DFT results

## La2Cu2O2SeS in P4mm
r²SCAN results
number of electrons in occupied 2p states per O atom: 4.7
occupied O 2p band centre relative to the VBM: -3.54 eV
number of electrons in occupied 4p states per Se atom: 4.8
occupied Se 4p band centre relative to the VBM: -3.40 eV
number of electrons in occupied 3p states per S atom: 4.9
occupied S 3p band centre relative to the VBM: -3.98 eV

## orthorhombic In4Au2YCa in Amm2
r²SCAN results
ρ × λ (worst axis): 34.2 ×10⁻¹⁶ Ω m²

## La6FeAg2 in P21/c
r²SCAN results
ωp: 1.92 eV
rms Fermi velocity ⟨v_F²⟩^(1/2): 2.07 ×10⁵ m/s
product of electrical resistivity ρ and carrier mean free path λ: 29.8 ×10⁻¹⁶ Ω m²
ωp,min: 1.80 eV
largest intraband plasma frequency: 2.01 eV
electrical resistivity times electron mean free path (ρ·λ) for transport along the best axis: 27.8 ×10⁻¹⁶ Ω m²

## hexagonal Ga2Co3Sm in P6/mmm
r²SCAN results
gallium electric field gradient (Vzz): -9.59 ×10²¹ V/m²
(Vxx − Vyy)/Vzz at the Ga site: 0.77
absolute value of the nuclear quadrupole coupling constant of gallium: 39.7 MHz
frequency of the uppermost Ga NQR line: 21.7 MHz

## tetragonal Pd5MgSe in P4/mmm
r²SCAN results
⟨V_Bader⟩(Mg): 5.4 Å^3
⟨V_Bader⟩(Pd): 18.1 Å^3
⟨V_Bader⟩(Se): 16.0 Å^3

## Sc4CoRh3 in P4/mmm
r²SCAN results
ε2^inter(0.5 eV): 91
ε2^inter(0.75 eV): 50
ε2^inter(1 eV): 36
ε2^inter(1.25 eV): 25
ε2^inter(1.5 eV): 19
ε2^inter(2 eV): 11

## Mg4Pd2Sn5 in P2/m
r²SCAN results
enthalpy of formation: -0.29 eV per atom

## monoclinic C14H15N3O in P21
r²SCAN+rVV10 results
oxygen electric field gradient (Vzz): -12.2 ×10²¹ V/m²
(Vxx − Vyy)/Vzz at the O site: 0.89
absolute value of the nuclear quadrupole coupling constant of oxygen: 7.54 MHz
frequency of the uppermost O NQR line: 2.03 MHz

## rhombohedral HgGeF6 in R-3
r²SCAN results
effective hole mass parallel to the ab plane: 5.3 m_e
hole mass parallel to the c-axis: 6.4 m_e

## triclinic C9H6Cl4N4O2 in P-1
HSE results
computed VBM–CBM gap: 1.81 eV

## orthorhombic Cu5Y3 in Cmcm
r²SCAN results
σ_abs/V for a small spherical nanoparticle in water at λ = 400–700 nm: 26 μm²/μm³
σ_abs/V for a small spherical nanoparticle in water at λ = 700–1350 nm: 3.8 μm²/μm³

## rhombohedral Sb2AsTe in R-3m
r²SCAN+rVV10 results
bulk modulus B: 66 GPa